At the r²SCAN+rVV10 level, the removal of one surface atom as GeO(g) on initially clean Ge(100)-p(2×2) with buckled dimers after adsorption of 1.6 O atoms per nm² (surface unit cell of 1.28 nm²) (remark: not checked against measurements; a rebuilt layer, which a real surface needn't reach; an upper bound) shows a lowest removal energy found among the sites, with any ligands supplied by the surface of 3.66 eV.
At the r²SCAN+rVV10 level, the reaction MoO2Cl2 → MoOCl2* + O* on Ru(0001) + (2×2)-O_hcp at θ = 1/4 (1.01 nm² surface unit cell) (remark: not checked against measurements) shows an E(adsorbed products) − E(separated reactants) of -1.99 eV.